crystal; system; theory; remark; Bi 4f7/2 binding energy (referenced to the vacuum level, calibrated to one measured line) [eV]
gaseous bismuth trichloride (BiCl3); Bi atom (bonded to 3 Cl), isolated molecular species; r2SCAN ΔSCF on r2SCAN+rVV10 geometries; "its lab check passed, but lacked some of these elements; its calibration, in a metal, may not carry over"; 166.71